{"formula": "GaN", "case": "aluminum substituting for gallium adjacent to boron substituting for gallium (Al_Ga–B_Ga), charge +1, spin 1/2, about Cs symmetry, nucleus: Ga with 4 N at 1.93 to 1.95 Å, 1.94 Å from the atom with the most spin, mean of 2 alike", "xc": "hybrid DFT (HSE06)", "remark": "the isotropic part lacks core polarization", "⁶⁹Ga principal hyperfine coupling constant (smallest in magnitude) [MHz]": -96.1, "⁶⁹Ga principal hyperfine coupling constant (second largest in magnitude) [MHz]": -97.5, "principal value of A(⁶⁹Ga) with the greatest magnitude [MHz]": -98.5}
{"formula": "beta-Ga2O3", "sg": "C2/m", "case": "Al on Ga's site next to Mg on Ga's site, charge +1, spin 1, on the Ga site with 6 O at a mean 2.00 Å and the Ga site with 6 O at a mean 2.00 Å, about C1 symmetry, nucleus: Ga with 4 O at 1.81 to 1.92 Å, 1.92 Å from the atom with the most spin", "xc": "hybrid DFT (HSE06)", "remark": "the isotropic part lacks core polarization", "⁶⁹Ga principal hyperfine coupling constant (smallest in magnitude) [MHz]": -36.7, "⁶⁹Ga principal hyperfine coupling constant (second largest in magnitude) [MHz]": -39.0, "principal value of A(⁶⁹Ga) with the greatest magnitude [MHz]": -40.8}